Q: What does PBE0@PBE give for an ultrathin sheet of lead selenite?
A: The E$_{vac}$ − E$_{VBM}$ is 7.19 eV.